monoclinic AlCa$_{2}$O$_{6}$V in P2$_{1}$/c, monoclinic (temperature: 600, bands: hse06, doping: 21) was studied in Boltzmann transport with scattering in proportion to the density of states (r2SCAN's bands fitted to HSE06's, with spin-orbit coupling), where its n-type Seebeck coefficient S (n = 10²¹ cm⁻³, T = 600 K, τ⁻¹ ∝ DOS) equals -146 μV/K and its thermopower at 600 K for hole doping of 10²¹ cm⁻³ in the DOS scattering model equals 226 μV/K.
Within r2SCAN meta-GGA, rhombohedral Pd$_{4}$Y$_{3}$ in R-3, rhombohedral is found to have a solar absorptivity of a planar surface of 42 %, a plasmonic quality factor −ε$_{1}$/ε$_{2}$ at 633 nm of 0.36, a reflectivity at 633 nm of 55 %, a visible light transmittance of a film 10 nm thick of 38 %, a variation of reflectance R with polarisation at 633 nm of 0 points and an ω$_{p}$,mid/ω$_{p}$,max (principal values) of 0.92.
Within HSE06 hybrid DFT, Rb2Pt3Te4 in Fmmm is found to have a calculated E$_{g}$ of 1.4 eV.
monoclinic F$_{5}$K$_{5}$O$_{6}$Ti$_{3}$ in P2$_{1}$, monoclinic was studied in DD-r2SCANH, where its DD-r²SCANH direct–fundamental gap difference E$_{g}$,dir − E$_{g}$ equals 0.00 eV.